* trigonal Ba3HfFe2O9 in P-3m1: DFT-HSE06 largest atomic spin magnetic moment 3.767 μ_B
* α-ZrI2, sheet, 2-layer stack: DFT (LDA) hole conductivity effective mass (directional harmonic mean) 0.824 mₑ
* hexagonal LaGaBi2 in P6/mmm, Ge_Bi (next to 4 Bi and 4 La), 1/24 substitution: DFT-PBEsol electronic density of states near the Fermi level (within about 0.4 eV) 0.372 states/eV per atom
* tetragonal InGaS2 in I4/mcm: MS1 mean atomic volume 24 Å³ per atom
* tetragonal PdAuIn4 (101) in P4/mmm, thickness t = 3.7 Å: vdW-DF3-opt2 calculated band gap 0.0 eV
* cubic LiBa2PtO6 in Fm-3m, neutral V_Ba, supercell size: 40 atoms: r2SCAN-L electronic density of states near the Fermi level (within about 0.4 eV) 0.841 states/eV per atom
* AlB2-type TaB2 in P6/mmm: DFT-PBEsol electronic density of states near the Fermi level (within about 0.4 eV) 0.310 states/eV per atom
* orthorhombic V5Al in Cmmm: DFT-HSE06 Debye temperature from elastic wave velocities 494.5 K
* tetragonal Ni4S (001) in P-421c, thickness t = 5.0 Å: MS1 electronic density of states near the Fermi level (within about 0.2 eV) 1.046 states/eV per atom
* tetragonal Nb5Ru (110) in P4/mmm, thickness t = 4.5 Å: r2SCAN+D3(BJ) electronic density of states near the Fermi level (within about 0.2 eV) 1.146 states/eV per atom
* trigonal Y3Pd2Sn3 in P31m, Co_Pd, 1/6 substitution: DFT-r2SCAN substitution energy 1.8 eV
* tetragonal Sr2PdIn2Sn4 (101) in I4/mmm, thickness t = 17.0 Å: r2SCAN+D3(BJ)-ATM electronic density of states near the Fermi level (within about 0.2 eV) 0.442 states/eV per atom